First-principles data

formula	symmetry	system	theory	remark	result	experiment
GaGe2Bi	I-42d	(110) surface, 8.5 Å film	HSEsol	-	N(E) within ~0.2 eV of EF 0.087 states/eV per atom	-
CdZn2SeTe2	I-4m2	(100) surface, 6.4 Å film	PBEsol	-	surface energy γ 0.33 J/m²	-
tetragonal YAgSe2 (001)	P-421m	8.6 Å slab	HSE06	-	calculated VBM–CBM gap 2.82 eV	-
InGa7Te2Se6	P1	-	rVV10	-	unit-cell parameter a 3.959 Å; b-axis lattice constant 6.847 Å; lattice parameter c 16.99 Å	-
orthorhombic BaAu3Tl3	Pmmn	-	PBEsol	-	K0 56 GPa	-
cubic AmP (001)	Fm-3m	11.2 Å slab	LDA	-	surface energy γ 1.04 J/m²	-
Y3PBi2	P-3m1	neutral P vacancy, 24-atom cell, from the pure elements	PBEsol	-	formation energy E_f 3.94 eV	-
monoclinic Al5As2Sb3	Cm	-	HSEsol	-	calculated largest energy gap near the Fermi level 1.307 eV; calculated E_LUMO − E_HOMO 1.307 eV	-
monoclinic HfTiVSe6	Cm	isolated sheet, 1 monolayer	HISS	-	maximum local spin moment 1.826 μ_B	-
FeC6Sn2N6	P-3	sheet, 1 layer	rVV10	-	cleavage energy 0.47 J/m²	-
monoclinic BaH2O7Cl2	C2/c	phosphorus incorporated on the oxygen sublattice (site 4 of 4), site fraction 1/14	LDA	-	total spin moment per cell 1 μ_B; maximum local spin moment 0.761 μ_B	-
monoclinic Zr5P2Se4	C2/m	neutral zirconium vacancy defect (site 2 of 3), simulation box of 33 atoms	HISS	-	N(E) within ~0.4 eV of EF 0.289 states/eV per atom	-
orthorhombic ZrAgZnSn	Pmmm	neutral zirconium-on-zinc antisite, simulation box of 32 atoms	vdW-DF2	-	N(E) within ~0.4 eV of EF 0.425 states/eV per atom	-
trigonal CaMg8Y3	P3m1	neutral yttrium vacancy defect (next to 3 Ca, 12 Mg and 1 Y), simulation box of 36 atoms	HSEsol	-	N(E) within ~0.4 eV of EF 0.722 states/eV per atom	-
ZnGa2Te4	I-42m	-	PBEsol	-	ρ_calc 5.756 g/cm³; average nearest-neighbor distance 2.638 Å; unit-cell parameter a 5.886 Å; lattice parameter c 11.91 Å; average distance between Te and its 3 nearest neighbours 2.641 Å	ZnGa2Te4 (phase not stated): density 5.67 g/cm³ (structure assignment uncertain)
Fe6CoGe	R-3m	Cr substituting for Fe (next to 3 Co, 10 Fe and 1 Ge), 1 in 24	r²SCAN	-	energy of substitution 0.97 eV	-
MoRu2	-	thin (0001)-oriented layer, approx. thickness 13 Å, Fe instead of the outermost Ru	r²SCAN	-	work function φ 4.43 eV	-
hexagonal Mg3Ir2CuIn3 (10-10)	P-62m	13.2 Å slab	vdW-DF-cx	doubtful	N(E) within ~0.2 eV of EF 0.390 states/eV per atom	-
Sc2Hf3N4	P-3m1	(10-11) surface, 5.4 Å film	r²SCAN	-	work function φ 3.26 eV	-
rhombohedral MgCdHg2Te4	R3m	aluminum incorporated on the cadmium sublattice, site fraction 1/4	r²SCAN	-	unit-cell parameter a 4.655 Å; lattice parameter c 44.82 Å; average distance from the impurity site to the 4 nearest atoms 2.696 Å; volume change per atom 0.114 %	-
tetragonal CdGa2O4	P-42m	germanium incorporated on the gallium sublattice, site fraction 1/8	r2SCAN+D3(BJ)	doubtful	energy of substitution 1.33 eV	-
Rb2PdSSe	Imm2	neutral Pd vacancy, 35-atom cell	HSE06	doubtful: the run may have ended in a false, metastable or unconverged electronic or spin state	calculated largest energy gap near the Fermi level 1.252 eV; calculated E_LUMO − E_HOMO 1.252 eV; total spin moment per cell 2 μ_B	-
tetragonal ScCo4Al8	I4/mmm	neutral aluminum vacancy defect (next to 5 Al, 4 Co and 1 Sc), 26 atoms per supercell, pure elements as reference	PBEsol	doubtful: it relaxed to a cell whose proportions differ from the given one's by over 8%	formation energy E_f 2.24 eV	-
orthorhombic CdSiN2 (010)	Pna21	6.7 Å slab	HISS	-	CBM depth below vacuum 3.37 eV	-
Nb5Se4	I4/m	Pt substituting for Nb (12-fold site), 10% Pt	HSE06	-	N(E) within ~0.4 eV of EF 0.377 states/eV per atom	-
Ti2Pt9Zn	P4/mmm	neutral Pt vacancy (site 1 of 4), 24-atom cell	r²SCAN	-	N(E) within ~0.4 eV of EF 0.534 states/eV per atom	-
Co5Pt2	C2/m	(001) surface, 11.4 Å film	r²SCAN	-	net spin moment 1.53 μB/atom	-
tetragonal WFe5Al4 (101)	P4/mmm	11.3 Å slab	PBEsol	-	net spin moment 0.36 μB/atom	-
tetragonal Rh6CuNiAl4	I4/mmm	-	r²SCAN	-	N(E) within ~0.4 eV of EF 0.512 states/eV per atom; spin polarization near the Fermi level -23.27 %; maximum local spin moment 1.108 μ_B; mixing energy relative to Rh3CuAl2 and Rh3NiAl2 in the P4/mmm structure -0.183 meV/atom	-
nine-layer rhombohedral BaRuO3	-	sulfur incorporated on the oxygen sublattice (site 2 of 2), site fraction 1/18	PBEsol	-	N(E) within ~0.4 eV of EF 0.595 states/eV per atom	-
Zr4P3S	R-3m	neutral P vacancy (site 2 of 2), 32-atom cell	r²SCAN	-	N(E) within ~0.4 eV of EF 0.501 states/eV per atom	-
tetragonal Nb4Ir5Zn (101)	P4/mmm	8.5 Å slab	MACE-MPA-0 (machine-learned potential)	-	surface energy γ 2.54 J/m²	-